Calculated properties

r2SCAN on r2SCAN+rVV10 geometries predicts that the reaction Si-C + H2O → Si-OH + H-C of one molecule with one Si-C bond in CH₂-bridged OSG (SiCOH) with CH₂ at 25% of the bridging sites (modeled as Si₃₂C₁₆O₄₈H₃₂) (at one 1.87 Å bond picked for a low product, with the attacked Si bonded to 2 O and 2 C, and the leaving C to 2 H and 2 Si at angles of 107°, 111° and 116° to the bond) (remark: not checked against measurements; the glass is a bond-switching model) has an initial-state energy (molecule next to the bond) referenced to the free gas and the bare glass of -0.36 eV.

rev-vdW-DF2 on r2SCAN+rVV10 geometries predicts that the reaction Si-N + NH3 → Si-NH2 + H-N of one molecule with one Si-N bond in non-crystalline Si₃N₄ (at one 1.84 Å bond picked as typical, with the attacked Si bonded to 4 N, and the leaving N to 3 Si at angles of 102° and 118° to the bond) (remark: not checked against measurements; a learned potential made the glass; other bonds change too; the molecule is no longer intact at the start) has an initial-state energy (molecule next to the bond) referenced to the free gas and the bare glass of 1.88 eV.

r2SCAN+rVV10 predicts that the reaction Mg-O + H2O → Mg-OH + H-O of one molecule with one Mg-O bond in non-crystalline CaMgSi₂O₆ (at one 2.01 Å bond picked as typical, with the attacked Mg bonded to 6 O, and the leaving O to 1 Si, 2 Mg and 1 Ca at angles of 100°, 110° and 126° to the bond) (remark: not checked against measurements; a learned potential made the glass; other bonds change too; the search is unsure in glasses with a metal) has an initial-state energy (molecule next to the bond) referenced to the free gas and the bare glass of -0.03 eV.

rev-vdW-DF2 on r2SCAN+rVV10 geometries gives the reaction Si-N + HBr → Si-Br + H-N of one molecule with one Si-N bond in a-SiCN:H (39 at.% H, Si₃₆N₂₂C₂₈H₅₄) (at one 1.76 Å bond picked for a low transition state, with the attacked Si bonded to 1 H, 1 N and 2 C, and the leaving N to 3 Si at angles of 112° and 128° to the bond) (remark: not checked against measurements; the glass is a bond-switching model; the molecule is no longer intact at the start) an initial-state energy (molecule next to the bond) referenced to the free gas and the bare glass of -0.56 eV.

r2SCAN+rVV10 predicts that the reaction Si-CH3 + CH3OH → Si-OCH3 + CH4 of one molecule with one Si-CH3 bond in organosilica glass (SiCOH) with Si:CH3 = 3:2 (model composition Si₂₇C₁₈O₄₅H₅₄) (at one 1.83 Å bond picked as typical, with the attacked Si bonded to 3 O and 1 C, and the leaving C to 3 H and 1 Si at angles of 109°, 111° and 112° to the bond) (remark: not checked against measurements; the glass is a bond-switching model) has an initial-state energy (molecule next to the bond) referenced to the free gas and the bare glass of -0.45 eV.

r2SCAN on r2SCAN+rVV10 geometries predicts that the reaction Zr-O + H2O → Zr-OH + H-O of one molecule with one Zr-O bond in non-crystalline ZrSiO₄ (at one 2.07 Å bond picked for a low transition state, with the attacked Zr bonded to 5 O, and the leaving O to 3 Zr at angles of 99° and 155° to the bond) (remark: not checked against measurements; a learned potential made the glass; other bonds change too; the search is unsure in glasses with a metal) has an initial-state energy (molecule next to the bond) referenced to the free gas and the bare glass of -1.15 eV.

PBE0-D3(BJ) on r2SCAN+rVV10 geometries gives the reaction Si-H + H2O → Si-OH + H2 of one molecule with one Si-H bond in Si₄₄N₆₂H₂₆ supercell representing amorphous SiN:H with 20 at% H (at one 1.47 Å bond picked as typical, with the attacked Si bonded to 1 H and 3 N, and the leaving H to 1 Si) (remark: not checked against measurements; the glass is a bond-switching model) an initial-state energy (molecule next to the bond) referenced to the free gas and the bare glass of -0.77 eV.

rev-vdW-DF2 on r2SCAN+rVV10 geometries gives the reaction Si-O + H2 → Si-H + H-O of one molecule with one Si-O bond in OH-containing amorphous SiO₂ (OH/Si molar ratio 1/6, cell composition Si₃₆O₇₅H₆) (at one 1.62 Å bond picked as typical, with the attacked Si bonded to 4 O, and the leaving O to 2 Si at an angle of 131° to the bond) (remark: not checked against measurements; the glass is a bond-switching model) an initial-state energy (molecule next to the bond) referenced to the free gas and the bare glass of 0.47 eV.

r2SCAN+rVV10 gives the reaction Si-CH3 + NH3 → Si-NH2 + CH4 of one molecule with one Si-CH3 bond in organosilicate glass (SiCOH) with CH3/Si = 1/3 (Si₃₀C₁₀O₅₅H₃₀ model) (at one 1.84 Å bond picked for a low transition state, with the attacked Si bonded to 3 O and 1 C, and the leaving C to 3 H and 1 Si at angles of 107°, 113° and 114° to the bond) (remark: not checked against measurements; the glass is a bond-switching model) an initial-state energy (molecule next to the bond) referenced to the free gas and the bare glass of -0.07 eV.

r2SCAN+rVV10 gives the reaction Si-Si + HF → Si-F + H-Si of one molecule with one Si-Si bond in glassy SiO_x at x = 1.75 (Si₄₀O₇₀ structural model) (at one 2.29 Å bond picked for a low transition state, with the attacked Si bonded to 3 O and 1 Si, and the leaving Si to 3 O and 1 Si at angles of 100°, 109° and 120° to the bond) (remark: not checked against measurements; the glass is a bond-switching model) an initial-state energy (molecule next to the bond) referenced to the free gas and the bare glass of 0.08 eV.

rev-vdW-DF2 on r2SCAN+rVV10 geometries gives the reaction Si-F + H2 → Si-H + HF of one molecule with one Si-F bond in fluorosilicate glass (SiOF) with 7% F (modelled as Si36F8O68) (at one 1.58 Å bond picked for a low product, with the attacked Si bonded to 1 F and 3 O, and the leaving F to 1 Si) (remark: not checked against measurements; the glass is a bond-switching model) an initial-state energy (molecule next to the bond) referenced to the free gas and the bare glass of 0.11 eV.

PBE0-D3(BJ) on r2SCAN+rVV10 geometries gives the reaction Si-Si + HF → Si-F + H-Si of one molecule with one Si-Si bond in amorphous Si₄₀C₄₄H₆₀ (SiC:H, [H] = 42 at.%) (at one 2.4 Å bond picked as typical, with the attacked Si bonded to 1 H, 1 C and 2 Si, and the leaving Si to 3 C and 1 Si at angles of 89°, 111° and 119° to the bond) (remark: not checked against measurements; the glass is a bond-switching model) an initial-state energy (molecule next to the bond) referenced to the free gas and the bare glass of -0.38 eV.